Computed values

Within TASK, N on Si's site near the interface of pseudomorphic Si0.75Ge0.25 on Si(001) (3.1 Å from the interface 1 plane, in Si0.75Ge0.25, coordinated to 4 Si) (remark: one site in one model; one charge is only metastable; the same calculation in HSE06 missed its lab check) is found to have an energy of the +1/0 transition level relative to the valence-band edge of Si0.75Ge0.25 of -0.17 eV.